* hexagonal Y₅Sb₃ (P6₃/mcm, No. 193), -1% [11̄00] uniaxial strain: DFT (LDA) density of states within about 0.4 eV of the Fermi energy 0.765 states/eV per atom
* titanium nitride iodide, free-standing 2D crystal, +2% uniaxial strain along the shortest lattice vector: DFT-PBEsol strain energy 3.517 meV atom⁻¹, σ2D (uniaxial, tensile positive) 2.681 N/m
* hexagonal Co₆HfGe₄Si₂ (P6̄m2, No. 187), +1% (112̄0) biaxial strain: MACE-MPA-0 (machine-learned potential) strain energy 3.045 meV atom⁻¹, half-trace of the in-plane stress tensor (compression negative) 3.704 GPa
* trigonal ordered AlP₀.₅Sb₀.₅ (P3m1, No. 156): optB88-vdW lowest optical phonon frequency at Γ (imaginary shown as negative) 68.39 cm-1
* orthorhombic Rh₃Li (Imm2, No. 44): DFT-PBE a 2.678 Å, lattice parameter b 8.651 Å, unit cell dimension c 4.680 Å, crystallographic density Dx 9.667 g/cm^3, average nearest-neighbor distance 2.602 Å, minimum distance from Rh to its nearest neighbors 2.588 Å
* tetragonal PbCaF₄ (P4/nmm, No. 129): PBE+D3(BJ) ΔHf -2.99 eV atom⁻¹
* Hf2ZrNbO8 (P-4m2), +1.5% uniaxial strain along [110], other dimensions held: DFT-r2SCAN strain energy 3.433 meV atom⁻¹, uniaxial stress (tension positive) 7.059 GPa
* Ge4SSe3 (Pm): r2SCAN+rVV10 minimum distance from Ge to its nearest neighbors 2.413 Å, first-shell Ge bond distance (max.) 2.568 Å